DFT results

According to MACE-MPA-0+D3(BJ) (machine-learned potential), ordered Si0.5Ge1.5N2O (#1) (remark: without LO-TO splitting) has a top zone-centre optical mode of 931 cm⁻¹.
According to LAK, Sn2CS (#194) (remark: doubtful) has a density of states within about 0.2 eV of the Fermi energy of 0.288 states/eV per atom.
According to RPBE, Ag4Te3 (R-3m) has a calculated VBM–CBM gap of 0.0 eV.
At the LDA level, Y2Se3 (R-3m) shows a cell volume per atom of 26 A^3/atom.
At the PBEsol level, manganese(II) sulfide (#36) (remark: doubtful) shows a m_e* of 1.39 mₑ.
At the PBEsol level, AgIn (P-6m2) shows a density of states within about 0.2 eV of the Fermi energy of 0.285 states/eV per atom, an avg. Fermi velocity v_F of 11.22 10⁵ m/s, an unscreened plasma energy averaged over polarisation directions of 7.608 eV, an unscreened plasma energy in the basal plane of 7.707 eV, a free-carrier plasma energy in the c direction of 7.407 eV and a directionally averaged resistivity–mean free path product of 11.00 10⁻¹⁶ Ω m².
At the LDA level, ordered AgI0.75Cl0.25 (#221) shows a bulk modulus B of 59 GPa.
At the PW91 level, wurtzite Si0.5Ge0.5 ([1-100] axis strained uniaxially by -2.25%) shows a calculated minimum direct band gap of 0.372 eV.